Compound; Symmetry; Theory; Remark; Result
lapieite (CuNiS3Sb); -; r2SCAN+SOC; The undoped crystal's own electrons and holes change the coefficient by 10 μV/K or more up to 10¹⁹ per cm³ at 600 K and up to 10²⁰ at 900 K, and the second set's often at heavier doping and lower temperature too. Those values hang on the gap, and on giving electrons and holes the same relaxation time. r2SCAN usually makes a gap too narrow; "intrinsic Seebeck coefficient at 600 K 15 uV/K; intrinsic Seebeck coefficient at 900 K 27 uV/K"
BiSbTe3; P2/m; HSE06+SOC; -; intrinsic Seebeck coefficient at 900 K 28 uV/K
B2Ir5Mg2Si; P4/mbm, tetragonal; HSE06+SOC; -; intrinsic Seebeck coefficient along the a axis at 900 K 5 uV/K
Ba2MgBiSb; Cmc21; r2SCAN+SOC; The undoped crystal's own electrons and holes change the coefficient by 10 μV/K or more up to 10¹⁸ per cm³ at 900 K, and the second set's often at heavier doping and lower temperature too. Those values hang on the gap, and on giving electrons and holes the same relaxation time. r2SCAN usually makes a gap too narrow. HSE06 gives these bands a gap of 0.82 eV; intrinsic Seebeck coefficient along the c axis at 300 K -322 uV/K
In2TeSe; P-6m2; r2SCAN+SOC; The undoped crystal's own electrons and holes change the coefficient by 10 μV/K or more up to 10¹⁸ per cm³ at 600 K and up to 10¹⁹ at 900 K, and the second set's often at heavier doping and lower temperature too. Those values, of which some even have their sign reversed, hang on the gap, and on giving electrons and holes the same relaxation time. r2SCAN usually makes a gap too narrow. HSE06 gives these bands a gap of 0.59 eV; "intrinsic Seebeck coefficient along the c axis at 300 K 12 uV/K; intrinsic Seebeck coefficient along the c axis at 600 K 22 uV/K; intrinsic Seebeck coefficient along the c axis at 900 K 35 uV/K"
BaLaAuTe2Se; Cmcm; r2SCAN+SOC; The undoped crystal's own electrons and holes change the coefficient by 10 μV/K or more up to 10¹⁸ per cm³ at 900 K, and the second set's often at heavier doping and lower temperature too. Those values hang on the gap, and on giving electrons and holes the same relaxation time. r2SCAN usually makes a gap too narrow. HSE06 gives these bands a gap of 1.31 eV; intrinsic Seebeck coefficient at 600 K -18 uV/K
AgSSeY; P2_1, monoclinic; HSE06+SOC; -; intrinsic Seebeck coefficient at 900 K -112 uV/K
Bi2Sn5S8; P-3m1; r2SCAN+SOC; The undoped crystal's own electrons and holes change the coefficient by 10 μV/K or more up to 10²⁰ per cm³ at 300 K, up to 10²⁰ at 600 K and up to 10²⁰ at 900 K, and the second set's often at heavier doping and lower temperature too. Those values hang on the overlap, and on giving electrons and holes the same relaxation time. r2SCAN can close a real gap. HSE06 gives these bands no gap; "intrinsic Seebeck coefficient along the c axis at 300 K 22 uV/K; intrinsic Seebeck coefficient along the c axis at 600 K 48 uV/K; intrinsic Seebeck coefficient along the c axis at 900 K 52 uV/K"
Cu2GeHgS2Se2; Fmm2, orthorhombic; HSE06+SOC; -; "intrinsic Seebeck coefficient at 600 K -480 uV/K; intrinsic Seebeck coefficient at 900 K -308 uV/K"
S4Sn5Te; C2/m, monoclinic; r2SCAN+SOC; The undoped crystal's own electrons and holes change the coefficient by 10 μV/K or more up to 10¹⁹ per cm³ at 300 K, up to 10¹⁹ at 600 K and up to 10²⁰ at 900 K, and the second set's often at heavier doping and lower temperature too. Those values hang on the gap, and on giving electrons and holes the same relaxation time. r2SCAN can close a real gap. HSE06 gives these bands no gap; intrinsic Seebeck coefficient at 900 K 6 uV/K
IrS2 (iridium disulfide); Pnma, orthorhombic; HSE06+SOC; -; "intrinsic Seebeck coefficient along the c axis at 600 K -331 uV/K; intrinsic Seebeck coefficient along the c axis at 900 K -235 uV/K"
SrGaSbO; P63mc; r2SCAN+SOC; -; intrinsic Seebeck coefficient at 600 K 28 uV/K
CuHg2BSe4; I-4; HSE06+SOC; -; "intrinsic Seebeck coefficient at 300 K -844 uV/K; intrinsic Seebeck coefficient at 600 K -422 uV/K; intrinsic Seebeck coefficient at 900 K -280 uV/K"
InSiS3; C2/m; r2SCAN+SOC; -; intrinsic thermopower along the third most conductive direction at 900 K 131 uV/K
Cu2MgSnSe4 (copper magnesium tin selenide); P-42m, tetragonal; HSE06+SOC; -; "intrinsic Seebeck coefficient at 300 K -388 uV/K; intrinsic Seebeck coefficient at 600 K -205 uV/K; intrinsic Seebeck coefficient at 900 K -144 uV/K"
CaBe2As2; P-3m1; HSE06+SOC; -; intrinsic Seebeck coefficient along the a axis at 600 K -108 uV/K
α-germanium selenide; Pnma, orthorhombic; HSE06+SOC; -; "intrinsic Seebeck coefficient along the a axis at 600 K -807 uV/K; intrinsic Seebeck coefficient along the b axis at 600 K -297 uV/K; intrinsic Seebeck coefficient along the c axis at 600 K -449 uV/K"
Cu2CdSnSe2S2; Fmm2; HSE06+SOC; -; "intrinsic Seebeck coefficient at 600 K -490 uV/K; intrinsic Seebeck coefficient at 900 K -310 uV/K"
o-silicon phosphide; -; r2SCAN+SOC; -; intrinsic Seebeck coefficient at 600 K -663 uV/K
P2PtSi3; P1, triclinic; r2SCAN+SOC; The undoped crystal's own electrons and holes change the coefficient by 10 μV/K or more up to 10¹⁹ per cm³ at 900 K, and the second set's often at heavier doping and lower temperature too. Those values hang on the gap, and on giving electrons and holes the same relaxation time. r2SCAN usually makes a gap too narrow. HSE06 gives these bands a gap of 1.00 eV; "S (undoped, highest-σ direction, 300 K) -311 uV/K; thermopower S at 300 K (undoped, direction of second-highest electrical conductivity) -349 uV/K; thermopower S at 900 K (undoped, direction of second-highest electrical conductivity) 106 uV/K"
Bi2Sb2Se3Te3; R3m, rhombohedral; HSE06+SOC; -; "intrinsic Seebeck coefficient at 300 K 38 uV/K; intrinsic Seebeck coefficient at 600 K 43 uV/K; intrinsic Seebeck coefficient at 900 K 29 uV/K"
CaSb4Te7; P-3m1, trigonal; HSE06+SOC; -; "intrinsic Seebeck coefficient at 300 K -17 uV/K; intrinsic Seebeck coefficient at 600 K -21 uV/K; intrinsic Seebeck coefficient at 900 K -3 uV/K"
AsCa3Sb; Pmmn, orthorhombic; HSE06+SOC; -; intrinsic Seebeck coefficient at 600 K -94 uV/K
MgNb2O4; Pbcm, orthorhombic; HSE06+SOC; -; "intrinsic Seebeck coefficient along the a axis at 900 K 537 uV/K; intrinsic Seebeck coefficient along the c axis at 900 K 468 uV/K"
Ag4Bi2O5; Pnna, orthorhombic; r2SCAN+SOC; -; "intrinsic Seebeck coefficient along the b axis at 900 K -789 uV/K; intrinsic Seebeck coefficient along the c axis at 900 K -544 uV/K"
Sr2AuN; Cmcm; r2SCAN+SOC; The undoped crystal's own electrons and holes change the coefficient by 10 μV/K or more up to 10²⁰ per cm³ at 300 K, up to 10²⁰ at 600 K and up to 10²¹ at 900 K, and the second set's often at heavier doping and lower temperature too. Those values, of which some even have their sign reversed, hang on the gap, and on giving electrons and holes the same relaxation time. r2SCAN can close a real gap; intrinsic Seebeck coefficient along the b axis at 900 K -18 uV/K
Cd5S4Te; I-4m2, tetragonal; HSE06+SOC; -; "intrinsic Seebeck coefficient along the a axis at 600 K -461 uV/K; intrinsic Seebeck coefficient along the c axis at 600 K -1091 uV/K"
AgSe4Sn2Y; P2/m, monoclinic; r2SCAN+SOC; The undoped crystal's own electrons and holes change the coefficient by 10 μV/K or more up to 10¹⁸ per cm³ at 600 K and up to 10¹⁹ at 900 K, and the second set's often at heavier doping and lower temperature too. Those values hang on the gap, and on giving electrons and holes the same relaxation time. r2SCAN usually makes a gap too narrow. HSE06 gives these bands a gap of 0.90 eV; thermopower S at 300 K (undoped, direction of second-highest electrical conductivity) 620 uV/K
SSb2Se2; R-3m, rhombohedral; r2SCAN+SOC; The undoped crystal's own electrons and holes change the coefficient by 10 μV/K or more up to 10¹⁸ per cm³ at 300 K, up to 10¹⁹ at 600 K and up to 10²⁰ at 900 K, and the second set's often at heavier doping and lower temperature too. Those values hang on the gap, and on giving electrons and holes the same relaxation time. r2SCAN usually makes a gap too narrow. HSE06 gives these bands a gap of 0.18 eV; "intrinsic Seebeck coefficient along the a axis at 600 K -26 uV/K; intrinsic Seebeck coefficient along the a axis at 900 K -9 uV/K"
Ba3Ga2Sb4; C2/m, monoclinic; r2SCAN+SOC; The undoped crystal's own electrons and holes change the coefficient by 10 μV/K or more up to 10²⁰ per cm³ at 300 K, up to 10²¹ at 600 K and up to 10²¹ at 900 K, and the second set's often at heavier doping and lower temperature too. Those values, of which some even have their sign reversed, hang on the overlap, and on giving electrons and holes the same relaxation time. r2SCAN can close a real gap. HSE06 gives these bands no gap; intrinsic thermopower along the third most conductive direction at 600 K 8 uV/K
Al4C6Zr3; R-3m, rhombohedral; r2SCAN+SOC; The undoped crystal's own electrons and holes change the coefficient by 10 μV/K or more up to 10²¹ per cm³ at 300 K, up to 10²¹ at 600 K and up to 10²¹ at 900 K, and the second set's often at heavier doping and lower temperature too. Those values hang on the overlap, and on giving electrons and holes the same relaxation time. r2SCAN can close a real gap. HSE06 gives these bands no gap; "intrinsic Seebeck coefficient along the a axis at 600 K 4 uV/K; intrinsic Seebeck coefficient along the c axis at 600 K 1 uV/K; intrinsic Seebeck coefficient along the c axis at 900 K 9 uV/K"
BaIr4S8; C2/m, monoclinic; HSE06+SOC; -; intrinsic Seebeck coefficient at 900 K -8 uV/K